In3Ga2PSb4 (R3m)
functional: PBEsol
remark: without LO-TO splitting
maximum zone-center phonon frequency (no LO-TO splitting): 298 cm-1

Pb₄O₂SBr₂ (#12)
functional: SevenNet-0 (machine-learned potential)
remark: without LO-TO splitting
maximum zone-center phonon frequency (no LO-TO splitting): 388 cm-1

CaSr₂P₄ (#43)
functional: MACE-MPA-0 (machine-learned potential)
remark: without LO-TO splitting
maximum zone-center phonon frequency (no LO-TO splitting): 372 cm-1

ZnInLaTe₃ (#11)
functional: PBEsol
remark: without LO-TO splitting
maximum zone-center phonon frequency (no LO-TO splitting): 181 cm-1

Pb₆Se₅Te (#164)
functional: PBEsol
remark: without LO-TO splitting
maximum zone-center phonon frequency (no LO-TO splitting): 144 cm-1

ZrCaP₂ (#160)
functional: PBEsol
remark: without LO-TO splitting
maximum zone-center phonon frequency (no LO-TO splitting): 330 cm-1

IrRu₂Si₃ (#123)
functional: PET-OMAD-S (machine-learned potential)
remark: without LO-TO splitting
maximum zone-center phonon frequency (no LO-TO splitting): 436 cm-1

Zn₂Ca₃Ge₄ (#12)
functional: PBEsol
remark: without LO-TO splitting
maximum zone-center phonon frequency (no LO-TO splitting): 238 cm-1

Ca2Pd6Si (R-3m)
functional: PBEsol
remark: without LO-TO splitting
maximum zone-center phonon frequency (no LO-TO splitting): 428 cm-1

SnV₅ (#65)
functional: PBEsol
remark: without LO-TO splitting
maximum zone-center phonon frequency (no LO-TO splitting): 336 cm-1

Nb₂Zr₃N₅ (#12)
functional: PET-OMat-S (machine-learned potential)
remark: without LO-TO splitting
maximum zone-center phonon frequency (no LO-TO splitting): 522 cm-1

Zn₂Ni₄La (#139)
functional: MACE-MPA-0 (machine-learned potential)
remark: without LO-TO splitting
maximum zone-center phonon frequency (no LO-TO splitting): 242 cm-1

Al₂Zn₄Ca (#139)
functional: MACE-MPA-0 (machine-learned potential)
remark: without LO-TO splitting
maximum zone-center phonon frequency (no LO-TO splitting): 360 cm-1

Pb₇S₅Se₂ (#2)
functional: SevenNet-l3i5 (machine-learned potential)
remark: without LO-TO splitting
maximum zone-center phonon frequency (no LO-TO splitting): 208 cm-1

ZrCuAl (P-62m)
functional: PET-OMat-S (machine-learned potential)
remark: without LO-TO splitting
maximum zone-center phonon frequency (no LO-TO splitting): 313 cm-1

AgScSrSSe₂ (#63)
functional: PBEsol
remark: without LO-TO splitting
maximum zone-center phonon frequency (no LO-TO splitting): 288 cm-1

Mo₃W₄ (#160)
functional: PBEsol
remark: without LO-TO splitting
maximum zone-center phonon frequency (no LO-TO splitting): 236 cm-1

Co₅NbSc₄ (#123)
functional: PET-OMat-S (machine-learned potential)
remark: without LO-TO splitting
maximum zone-center phonon frequency (no LO-TO splitting): 299 cm-1

Au₈Rh (#139)
functional: PET-OMat-S (machine-learned potential)
remark: without LO-TO splitting
maximum zone-center phonon frequency (no LO-TO splitting): 142 cm-1

CoPt5Ni6 (Immm)
functional: EAM (force field)
remark: without LO-TO splitting
maximum zone-center phonon frequency (no LO-TO splitting): 260 cm-1

MgBa₅ (#12)
functional: PBEsol
remark: without LO-TO splitting
maximum zone-center phonon frequency (no LO-TO splitting): 158 cm-1

GeHfO₃ (#160)
functional: PBEsol
remark: without LO-TO splitting
maximum zone-center phonon frequency (no LO-TO splitting): 648 cm-1

SnAg₄ (#87)
functional: PBEsol
remark: without LO-TO splitting
maximum zone-center phonon frequency (no LO-TO splitting): 143 cm-1

Co₂CuSrF₈ (#65)
functional: MACE-MPA-0 (machine-learned potential)
remark: without LO-TO splitting
maximum zone-center phonon frequency (no LO-TO splitting): 416 cm-1